{"compound": "CrNb3", "space_group": "Fm-3m", "method": "PBEsol+DMFT", "largest paramagnetic-state d-shell local moment at long times [Bohr magnetons]": 0.583, "max. instantaneous d moment [Bohr magnetons]": 2.165, "quasiparticle mass enhancement": 1.271}
{"compound": "Ba2Pt4InSn", "space_group": "P-3m1", "system": "(10-10) surface, 8.0 Å film", "method": "PBEsol", "surface energy σ [J m⁻²]": 1.21}